- MgTiFe4 in F-43m, Ag substituting for Mg, 1 in 4: PET-OMat-S (machine-learned potential) substitutional energy 0.69 eV
- NaInSi2O6 in C2/c, Al substituting for Si, 1 in 8: DFT (PBEsol) substitutional energy 2.55 eV
- In7P5As2 in I-4m2, tetragonal, Mg_In (site 2 of 4), 1-in-14 replacement: vdW-DF2 (remark: doubtful: it includes the strain energy of another functional's geometry) substitutional energy -0.56 eV
- Ba2PtZn2 in C2/m, monoclinic, Ni_Pt, 1-in-6 replacement: N12 (remark: doubtful: it includes the strain energy of another functional's geometry) substitutional energy 1.50 eV
- Cu3AsS4 in I-42m, tetragonal, Li_As, 1-in-4 replacement: N12 (remark: doubtful: it includes the strain energy of another functional's geometry) substitutional energy 0.32 eV
- K2SnHfSe4 in P2/m, monoclinic, Sb_Sn, 1-in-4 replacement: r2SCAN meta-GGA substitutional energy 1.03 eV
- Pd4BiSe in C2/m, Pt substituting for Pd (next to 1 Bi, 7 Pd and 3 Se), 1 in 16: r2SCAN meta-GGA substitutional energy 0.47 eV
- ZrPdSi in Pnma, orthorhombic, Nb_Zr, 1-in-8 replacement: PET-OMat-S (machine-learned potential) substitutional energy 0.92 eV
- TiAl3-type Pd3In, Ti_Pd (site 2 of 2), 1-in-24 replacement: DFT-LDA (remark: doubtful: it includes the strain energy of another functional's geometry) substitutional energy -0.60 eV
- Mo3RuCo2Si3 in P3m1, Ga substituting for Si (next to 3 Co, 3 Mo, 1 Ru and 3 Si), 1 in 12: MACE-MPA-0 (machine-learned potential) substitutional energy 0.53 eV
- Rh3Zn in I4/mmm, tetragonal, Li_Zn, 1-in-8 replacement: r2SCAN meta-GGA substitutional energy 0.56 eV
- SrPtGa in P6_3/mmc, hexagonal, Cd_Ga, 1-in-8 replacement: HSE06 hybrid DFT substitutional energy 0.66 eV
- Ca2AlGeP in P-1, triclinic, Si_Al, 1-in-6 replacement: PET-MAD-S 1.6 (machine-learned potential) substitutional energy 0.88 eV
- TlGe3SbTe5 in Cm, monoclinic, Se_Te (site 3 of 5), 1-in-15 replacement: DFT-LDA (remark: doubtful: it includes the strain energy of another functional's geometry) substitutional energy -0.14 eV
- Ba2CaF6 in Immm, orthorhombic, Sr_Ba, 1-in-8 replacement: r²SCAN+D3(BJ)-ATM substitutional energy -0.19 eV
- Mo5Sb4 in I4/m, Si substituting for Sb, 1 in 12: PET-MAD-S 1.6 (machine-learned potential) substitutional energy -0.38 eV
- full-Heusler Co2FeSi, Pd_Fe, 1-in-8 replacement: WC (remark: doubtful: it includes the strain energy of another functional's geometry) substitutional energy 0.38 eV
- HfTaB4 in P6/mmm, hexagonal, Zr_Hf, 1-in-4 replacement: AM05 (remark: doubtful: it includes the strain energy of another functional's geometry) substitutional energy 0.02 eV
- ScTlGeBr6 in P312, Pb substituting for Tl, 1 in 6: r²SCAN+rVV10 substitutional energy 1.60 eV
- MgZn5S5Se in P3m1, trigonal, P_Se, 1-in-4 replacement: PBEsol+D3(BJ) (remark: doubtful: it includes the strain energy of another functional's geometry) substitutional energy 1.67 eV
- Zr3Pd3Zn2Al in Cm, monoclinic, Ga_Zn, 1-in-12 replacement: r²SCAN+SOC (remark: doubtful: it includes the strain energy of another functional's geometry) substitutional energy -0.62 eV
- Sc3CoIn in P6_3/mmc, hexagonal, Rh_Co, 1-in-6 replacement: DFT (PBEsol) substitutional energy -0.66 eV
- Sr3TaAl2O9 in P-3m1, Hf substituting for Sr (site 2 of 2), 1 in 9: r2SCAN meta-GGA (remark: doubtful: two programs disagree under PBEsol) substitutional energy -3.23 eV
- A15 Ta3Au, Nb_Ta, 1-in-24 replacement: optB88-vdW (remark: doubtful: it includes the strain energy of another functional's geometry) substitutional energy -0.08 eV
- LaYBiTe in R3m, rhombohedral, Br_Te, 1-in-7 replacement: DFT-LDA substitutional energy 0.28 eV
- HfCuSn in P6_3mc, hexagonal, Zr_Hf, 1-in-12 replacement: HSE06 hybrid DFT substitutional energy -0.42 eV
- Zn4SSeTe2 in R3m, Br substituting for Se (site 2 of 2), 1 in 6: r2SCAN meta-GGA substitutional energy 1.55 eV
- Ni4AgIn in F-43m, cubic, Fe_Ni, 1-in-16 replacement: r2SCAN meta-GGA (remark: doubtful) substitutional energy 0.03 eV
- Cu2SnTe3 in Imm2, orthorhombic, Pb_Cu, 1-in-10 replacement: DFT-LDA (remark: doubtful: it includes the strain energy of another functional's geometry) substitutional energy 0.86 eV
- Ca2Ir4InGe3 in C222, orthorhombic, Pt_Ir (site 1 of 3), 1-in-12 replacement: BLYP (remark: doubtful: it includes the strain energy of another functional's geometry) substitutional energy -0.16 eV
- Sr3Ga2Sn3 in P2_1/m, monoclinic, Ge_Sn (9-fold site), 1-in-12 replacement: MACE-MPA-0+D3(BJ) (machine-learned potential) substitutional energy 0.11 eV
- Pb2AsI in R3m, rhombohedral, Sn_As, 1-in-7 replacement: r²SCAN+SOC (remark: doubtful: it includes the strain energy of another functional's geometry) substitutional energy 0.80 eV